Simulation summary

## PtS [P42/mmc], (100) surface, ending in half a plane of PtS2 over Pt, from the bulk band edges
r2SCAN results
E_vac − E_CBM: 5.22 eV

## FeSi4P4 [P1], O(P), site 1a: 0.76 0.64 0.56
r2SCAN with HSE06 band edges results
(0/+) defect level above the top of the valence band: 1.40 eV
(0/+) defect level below the bottom of the conduction band: 0.47 eV
(-/0) defect level above the top of the valence band: 1.51 eV
(-/0) defect level below the bottom of the conduction band: 0.36 eV

## AgCd2GaS4 [I-42m], In on Cd's site, in the growth that favours it most
r2SCAN with HSE06 band edges results
defect formation energy at the valence band maximum (q = +1): -1.13 eV
defect formation energy at the valence band maximum (q = 0): 0.94 eV
defect formation energy at the valence band maximum (q = -1): 3.81 eV

## Y3Ga5O12 garnet, Si(Ga), 24d site (0.38, 0, 0.25), growth conditions most favorable to the defect
r2SCAN with HSE06 band edges results
defect formation energy at the valence band maximum (q = +1): -3.90 eV
defect formation energy at the valence band maximum (q = 0): 1.41 eV

## BaCu8P4 [I4/m], (001) surface, terminated by BaCu8P4 over BaCu8P4
r2SCAN results
average surface stress (f_xx + f_yy)/2 (positive in tension): 1.0 N/m

## glaserite-type Cs3NaMo2O8, (0001) surface, terminated by a half layer of Cs over O, from the bulk band edges
HSE06 results
ionization potential: 7.45 eV

## RhTe6I3 [R-3c], V(I), reservoirs: phases into which the host would decompose
r2SCAN+rVV10 with HSE06 band edges results
defect formation energy at the valence band maximum (q = +1): 0.01 eV
defect formation energy at the valence band maximum (q = -1): 2.06 eV

## Ge0.143Zn0.857Te [F-43m], random solid solution
r2SCAN+rVV10 results
mean separation between nearest-neighbor zinc and tellurium atoms: 2.64 angstrom
mean separation between nearest-neighbor germanium and tellurium atoms: 2.85 angstrom

## Hf0.952W0.048Se2 [P-3m1], random alloy
r2SCAN+rVV10 results
mean separation between nearest-neighbor hafnium and selenium atoms: 2.67 angstrom
mean separation between nearest-neighbor tungsten and selenium atoms: 2.60 angstrom

## Hf3TiO8 [P-1], O vacancy, site 2i at 0.43 0.66 0.92
DD-RSH-CAM results
remark: further charges may be stable
0–0 transition energy for hole capture starting from charge state +1: 4.69 eV
d_FC (hole capture, initial charge state +1): 1.55 eV
average phonon energy ⟨ħω⟩ for hole trapping at a defect of charge +1: 45 meV
Huang–Rhys factor (lower bound) for hole capture in the +1 charge state: 34.3
classical hole capture barrier (q = +1): 1.59 eV
luminescence band maximum for radiative capture of a hole by the defect with charge +1: 3.14 eV

## WO(P2O7) [C2/m], S(O), Wyckoff position 4i (0.01, 0, 0.76)
HSE06 results
remark: further charges may be stable
(3+/4+) defect level above the top of the valence band: 1.17 eV
(3+/4+) defect level below the bottom of the conduction band: 2.43 eV
(0/3+) defect level above the top of the valence band: 1.44 eV
(0/3+) defect level below the bottom of the conduction band: 2.15 eV

## monoclinic ZrO2 [P21/c], (Al(Zr)–Ta(Zr)) defect complex
HSE06 results
remark: shallow levels aren't counted
lowest stable net charge: -1 e